Computed values

ωB97X-D3(BJ) run on gaseous RuH(hfac)(CO)2, name: dicarbonyl(hexafluoroacetylacetonato)hydridoruthenium finished: Ru–H distance (center to ligand) = 1.534 Å, Ru–O distance (center to ligand) = 2.069 Å, Ru–C distance (center to ligand) = 1.868 Å, C–Ru–C interatomic angle = 91 degrees, C–Ru–H interatomic angle = 85 degrees, smallest C–Ru–O bond angle = 91 degrees
r2SCAN+rVV10 run on monoclinic HfO2, space group P21/c, with Si on 6.25% and Ti on 6.25% of cation sites, relaxed lattice parameters and positions (zero stress), one Hf28Si2Ti2O64 SQS, no configurational averaging (remark: a more distorted form of the stress-free monoclinic phase is lower) finished: Q_Bader(Si), mean = 3.29 e, Q_Bader(Hf), mean = 2.72 e, Q_Bader(Ti), mean = 2.36 e, Q_Bader(O), mean = -1.37 e
r2SCAN run on cadmium telluride, pair made of a tellurium vacancy and hydrogen in an interstitial position, charge -1, C2v symmetry, atom: the defect's H, with 2 Cd as neighbours (remark: the cell may be too small) finished: highest local vibrational mode (LVM) frequency with only this atom allowed to move = 1215 1/cm, Einstein wavenumber along the intermediate principal axis (all other atoms fixed) = 571 1/cm, lowest vibrational wavenumber from the single-atom partial Hessian (all other atoms frozen) = 481 1/cm
LAK on r2SCAN geometries run on crystalline InGaZnO4 (R3m) at a substitutional Re doping level of 1.4×10²¹/cm³ (Zn-site fraction 11.1%), crystal with separate Ga and Zn layers, periodic neutral impurities, cell held at the host r2SCAN lattice, point group 1 at the dopant, SOC neglected (remark: not checked against measurements; another form is close in energy, and other methods may prefer it) finished: E_F − E_C (undoped host with the same number of electrons in jellium) = 1.312 eV
transition-state theory on PBEsol with r2SCAN+rVV10's prefactor run on a single Fe adatom at a close-packed step of Au(100) (remark: the same calculation in r2SCAN+rVV10 missed its lab check on barriers) finished: step-down hop rate per path at 25 °C = 1.7e-10 s⁻¹, step-down hop rate per path at 100 °C = 5.5e-06 s⁻¹, step-down hop rate per path at 250 °C = 0.79 s⁻¹, step-down hop rate per path at 400 °C = 570 s⁻¹
harmonic transition-state theory on r2SCAN+rVV10//rev-vdW-DF2 run on the reaction CoCl2* + H* → CoCl* + HCl* on Co/Si-terminated CoSi(100) precovered with 15.4 H per nm², 1.17 nm² cell (remark: the same calculation in rev-vdW-DF2 missed its lab check on clean surfaces' barriers; the energy of spin polarization is rev-vdW-DF2's; no saddle, and the path may rise further; the slab's lower magnetic state isn't used) finished: log10 of the forward rate coefficient in s⁻¹ per surface site at 200 °C, for unit coverages of the reactants = -4.2, log10 of the forward rate coefficient in s⁻¹ per surface site at 300 °C, for unit coverages of the reactants = -1.0, log10 of the forward rate coefficient in s⁻¹ per surface site at 400 °C, for unit coverages of the reactants = 1.2
HSE06 run on O vacancy decorated with NH near the interface of amorphous SiO2 on amorphous InGaZnO4, 1.3 Å from interface 1 on the amorphous InGaZnO4 side (remark: one site in one model; the passivant doesn't stay bonded at the defect; the defect moves or rebonds away from this site) finished: total spin moment in charge state +5 = 1 μB, largest Hirshfeld-projected spin on any one atom, an N atom, charge state +5 = 0.55 μB
r2SCAN run on hafnon (hafnium silicate), pair made of a boron substitutional on silicon and a silicon antisite on the hafnium site, charge -1, Cs symmetry, atom: the defect's B, with 4 O as neighbours finished: on-site IFC along the stiffest principal axis (rest of the lattice fixed) = 31.4 eV/Å², middle eigenvalue of the on-site force-constant matrix with all other atoms held fixed = 29.4 eV/Å², minimum principal value of the onsite force-constant tensor Φ_ii (all other atoms clamped) = 16.6 eV/Å²